Simulation summary

Rb8PaO6 [#148] / r2SCAN+rVV10 / wavelength (dip in reflectance) 420 nm / reflectance (dip in reflectance) 4 %